{"compound": "cristobalite-like germanium diselenide", "space_group": "I4̄2d, No. 122", "system": "Sb replacing Ge (Sb_Ge)", "method": "r2SCAN+rVV10", "distance from the Sb atom to its nearest neighbour, Se (charge 0) [Å]": 2.59, "displacement of the Sb atom from the lattice site (charge 0) [Å]": 0.34, "distance from the Sb atom to its nearest neighbour, Se (charge -1) [Å]": 2.64, "displacement of the Sb atom from the lattice site (charge -1) [Å]": 0.57}
{"compound": "monoclinic arsenic triselenide", "space_group": "P2₁/c, No. 14", "system": "Sb replacing Se (Sb_Se), on the 4e site with 2 As neighbours at a mean 2.45 Å", "method": "DD-RSH-CAM", "distance from the Sb atom to its nearest neighbour, Se (charge +3) [Å]": 2.66, "displacement of the Sb atom from the lattice site (charge +3) [Å]": 1.89, "distance from the Sb atom to its nearest neighbour, As (charge +1) [Å]": 2.73, "displacement of the Sb atom from the lattice site (charge +1) [Å]": 0.58, "distance from the Sb atom to its nearest neighbour, As (charge 0) [Å]": 2.68, "displacement of the Sb atom from the lattice site (charge 0) [Å]": 0.28}
{"compound": "Sb on W's site in free-standing monolayer 2H-WSe2", "method": "HSE06", "remark": "r2SCAN+rVV10 and HSE06 give different structures; such sites, shapes and spins missed their lab check", "distance from the Sb atom to its nearest neighbour, Se (charge -1) [Å]": 2.65, "Bader charge of the Sb atom (charge -1) [e]": 1.27}
{"compound": "zinc blende ZnSe", "space_group": "F4̄3m, No. 216", "system": "Sb replacing Zn (Sb_Zn)", "method": "HSE06", "distance from the Sb atom to its nearest neighbour, Se (charge +2) [Å]": 2.62, "displacement of the Sb atom from the lattice site (charge +2) [Å]": 0.02, "distance from the Sb atom to its nearest neighbour, Se (charge +1) [Å]": 2.66, "displacement of the Sb atom from the lattice site (charge +1) [Å]": 0.29, "distance from the Sb atom to its nearest neighbour, Se (charge 0) [Å]": 2.67, "displacement of the Sb atom from the lattice site (charge 0) [Å]": 0.90}